DFT results

At the DFT (r2SCAN) level, Fe2C2N3H3F5 [C2/c] shows a Vzz at the C nucleus of -2.59 ×10²¹ V/m² and an EFG asymmetry parameter η at the C site of 0.32.
At the DFT (r2SCAN) level, the Ca-Pd-Ga compound CaPd2Ga2 [P4/nmm] shows an ε2 at 0.5 eV excluding the intraband (Drude) term of 107, an ε2 at 0.75 eV excluding the intraband (Drude) term of 57, an ε2 at 1 eV excluding the intraband (Drude) term of 38, an ε2 at 1.25 eV excluding the intraband (Drude) term of 28, an ε2 at 1.5 eV excluding the intraband (Drude) term of 22 and an ε2 at 2 eV excluding the intraband (Drude) term of 11.